Calculated properties

compound	symmetry	system	functional	remark	energy relative to the P21/m phase [meV atom⁻¹]
rhombohedral AlSBr	R3m, No. 160	-	r²SCAN0	doubtful: it includes the strain energy of another functional's geometry	16.93
rhombohedral NbNi₃	R3̄m, No. 166	-	OFR2	doubtful: it includes the strain energy of another functional's geometry	39.87
monoclinic BaBi₂	C2/m, No. 12	-	r²SCAN+SOC	-	74.81
rhombohedral VHg	R3̄m, No. 166	-	LDA+SOC	not the ground state; doubtful: it includes the strain energy of another functional's geometry	210.9
tetragonal CaSnS₂	P4/nmm, No. 129	initial space group: Pmn21	DFT (r2SCAN)	-	0.00
KHCl2	R-3m	-	hybrid DFT (HSE06)	doubtful: it includes the strain energy of another functional's geometry	-13.12
VAu	Pm-3m	-	PBEsol+SOC	doubtful: it includes the strain energy of another functional's geometry	170.3
orthorhombic SrYAuS₃	Cmcm, No. 63	-	DFT (r2SCAN)	-	4.51